Computed values

crystal & space group & theory & energy of mixing from KMgSbCl6 and KMgSbBr6 in the P312 structure [meV/atom] \\
\hline
MgKSbBr$_{4}$Cl$_{2}$ & C2 & OFR2 & -0.524 \\